Calculated properties

With hybrid DFT (HSE06), we obtain for GaGeO$_{3}$ in P2$_{1}$/c (carriers: electrons) a HSE06 conduction-band effective mass in the light-mass direction of 1.33 m₀, a HSE06 conduction-band effective mass in the heavy-mass direction of 3.78 m₀, an assured HSE06 electron DOS effective mass of 2.60 m₀, a HSE06 Fermi surface complexity factor for electrons of 1.8, an assured N$_{v}$*K* for electrons (HSE06) of 1.8 and a smallest HSE06 direct gap between the first and second conduction bands near the band edge of 0.00 eV.